Computed values

With rVV10, we obtain for Bi2STeI2 (P3m1) a volume of 36.2 Å³/atom.

With MACE-MPA-0 (machine-learned potential), we obtain for Cs3TaS2Se2 (Fmm2) (-1% biaxial strain in the (001) plane) (remark: without LO-TO splitting) a top optical phonon of 406 cm-1.